Simulation summary

| Compound | Case | Theory | Remark | E_form at the electrode EF (vs. Si and hcp Ti) [eV] |
|---|---|---|---|---|
| Si on Ti's site in a stack of monoclinic HfO2(010) between TiN(001) electrodes with 3.7 more O per nm² | in the electrode's outer plane at interface 1, at a site bonded to 5 N + 1 O, 9.4×10¹³ per cm² | DFT (r2SCAN) | one site in one model; not checked against measurements | 3.17 |